| formula | space group | case | theory | volume [Å³ per atom] |
|---|---|---|---|---|
| CoCu4 | P-1 | - | EAM (force field) | 11.7 |
| Cl2KPPb2 | P-6m2 | at 2 GPa | PBEsol | 26.7 |